At the MACE-MPA-0+D3(BJ) (machine-learned potential) level, YSc₂Al₂N₅ (space group R3m) shows an atomic volume of 10.6 A^3/atom. According to DFT-PBEsol, Bi2RuFeO6 (space group C2/m) (at 1.5 GPa) has an atomic volume of 12.0 A^3/atom. According to optB88-vdW, Sn4STe3 (space group Pm) has an atomic volume of 33.3 A^3/atom. At the PET-OMAD-S (machine-learned potential) level, HgZnTe₂ (space group P3m1) shows an atomic volume of 31.2 A^3/atom.